1. AlInGa2O6 (R3, rhombohedral): LDA (VWN) (remark: doubtful: it includes the strain energy of another functional's geometry) mixing energy relative to AlGa3O6 and AlIn3O6 in the R3 structure 13.08 meV/atom